DFT results

HSEsol gives ordered Sn0.2Si0.2Ge0.6 in C2/m an excess enthalpy over a mechanical mixture of C2/m SnSi4 and C2/m SnGe4 of 0.291 meV per atom.
r²SCAN predicts that ordered GaP0.875As0.125 in P3m1 has a volume per atom of 20.6 A^3/atom.
r²SCAN predicts that ordered Ba0.5Ca0.5Ge2O5 in P1 has a cell length a of 5.582 Å, a lattice parameter b of 5.629 Å, a c-axis length of 6.980 Å, a mass per unit volume of 5.403 g cm⁻³ and a ⟨dNN⟩ of 1.867 Å.
GGA-PBEsol predicts that ordered In0.75Ga0.25P0.5As0.5 in P3m1 has a volume per atom of 25.4 A^3/atom.
r²SCAN predicts that Cs2NaIrCl6 in Fm-3m has a ΔEf of -1.67 eV atom⁻¹.
HSE gives Sc2WB6 in P6/mmm a D(E) averaged from about 0.2 eV below to about 0.2 eV above EF of 0.096 states/eV per atom.
LDA predicts that GeHfO3 in R3m has a volume per atom of 13.5 A^3/atom.
GGA-PBEsol predicts that BaVAsO6 in P312 has a Debye temperature from elastic constants of 406.5 K.
PBEsol0+SOC gives MgCd4O5 in I-4 a single-crystal elastic constant C33 of 135.1 GPa, a single-crystal elastic constant C44 of 41.90 GPa, a polycrystalline Poisson's ratio ν (Hill average) of 0.403, a speed of sound (longitudinal, polycrystalline) of 4.941 km/s, an aggregate shear-wave velocity VS of 1.989 km/s and a Debye temperature from elastic constants of 273.1 K.
HSE predicts that Sr3SeTe2 in C2/m has a calculated band gap Eg of 2.51 eV.
GGA-PBEsol predicts that Sc2MnRu2Sn in P-3m1 has a D(E) averaged from about 0.2 eV below to about 0.2 eV above EF of 0.514 states/eV per atom, a spin polarization around the Fermi energy of -44.11 %, a shear modulus (VRH average) of 71.73 GPa, a VRH-averaged elastic modulus E of 185.1 GPa, a single-crystal elastic constant C11 of 250.3 GPa and a single-crystal elastic constant C12 of 101.7 GPa.
TASK predicts that MgAl2Se4 spinel has an electron effective mass of 0.37 m0.
optB88-vdW predicts that Ge2BiInTe5 in Cm (remark: doubtful: it includes the strain energy of another functional's geometry) has a ΔEf of -0.13 eV atom⁻¹.
r²SCAN gives TiWCN in Pmn21 a volume per atom of 10.1 A^3/atom.
GGA-PBEsol predicts that MgSn2S2Se in I4/mmm (remark: without LO-TO splitting) has a top zone-centre optical mode of 265 cm-1.
optB86b-vdW predicts that TaRhCoZn in I-4m2 (under 20 GPa) has a D(E) averaged from about 0.2 eV below to about 0.2 eV above EF of 0.354 states/eV per atom and a mean Fermi speed of 5.427 10⁵ m/s.
r²SCAN predicts that HgGa2S2Se2 in C2 (under 2 GPa) (remark: without LO-TO splitting) has a top zone-centre optical mode of 359 cm-1.
HSE12 gives Zr2S in P63/mmc a lowest zone-centre optic mode frequency (negative when imaginary) of 92.11 cm-1.
r²SCAN predicts that ordered Hf0.5Zr0.5Sb0.5P0.5 in R3m has a mass per unit volume of 8.376 g cm⁻³, a ⟨dNN⟩ of 2.670 Å, a cell length a of 3.794 Å, a c-axis length of 20.15 Å and a mean distance d_avg of the 6 nearest atoms from the Sb site of 2.946 Å.
HSE gives Pb4ZnS3Se2 in I4mm (same cell size and shape as Pb4CdS3Se2) a calculated minimum direct energy gap of 1.493 eV.
LDA predicts that Sc3C in R-3c has a D(E) averaged from about 0.2 eV below to about 0.2 eV above EF of 1.449 states/eV per atom.
r2SCAN+D3(BJ) predicts that TeSeO6 in Pnn2 (remark: doubtful: it includes the strain energy of another functional's geometry) has an excess enthalpy over a mechanical mixture of Pnna TeO3 and Pnna SeO3 of 5.793 meV per atom.
r²SCAN predicts that SrAgSi3 in I4mm (+2.4% equibiaxial strain in (110)) has a lowest zone-centre optic mode frequency (negative when imaginary) of 83.50 cm-1.
r²SCAN predicts that MgHg2WN4 in I-42m has a volume per atom of 15.0 A^3/atom.